PBEsol ΔSCF on r²SCAN+rVV10 geometries predicts that a surface O atom (bonded to Hf, and to Mo of the adsorbate; 0.7 Å above the adsorbate-free surface's top heavy atom) beside reacted MoF6 (split into F5Mo (on O) and F (on Hf)) on aminated m-HfO2(001) (3.8 μ-NH2 nm⁻², 3.8 μ-OH nm⁻²) (0.95 nm⁻² coverage) (remark: its lab check passed, but had no case like this; the surface is metastable, as it has a lower form; other products may be lower; less sure, as electrons probably drifted into a level that the hole pulls down) has a BE(O 1s) relative to E_vac of the surface prior to adsorption (single-line experimental calibration) of 535.86 eV and an O 1s BE shift from the substrate signal of 1.05 eV.
r²SCAN ΔSCF on r²SCAN+rVV10 geometries gives a surface O atom (bonded to Si, and to Mo of the adsorbate; 0.4 Å below the adsorbate-free surface's top heavy atom) beside the adsorbed product of the step O-Mo(NtBu)2(NMe2)* + H2S → O-Mo(NtBu)2(SH)* + HNMe2 (earlier: Mo(NtBu)2(NMe2)2 binds at O-H and loses NMe2 as HNMe2) on α-cristobalite SiO2(101) with 4.9 single silanols per nm² (coverage 0.61 per nm²) (remark: its lab check passed, but had no case like this; the product may have lower forms) a BE(O 1s) relative to E_vac of the surface prior to adsorption (single-line experimental calibration) of 536.76 eV, an O 1s BE shift from the substrate signal of -1.21 eV, an O 1s initial-state shift vs. the substrate line of -0.21 eV and a core-hole screening contribution to the O 1s BE shift relative to the substrate signal of -1.00 eV.